* Zr5In4Al (space group P4/mmm): DFT (r2SCAN) (ρλ)_max (worst transport axis) 51.4 ×10⁻¹⁶ Ω m²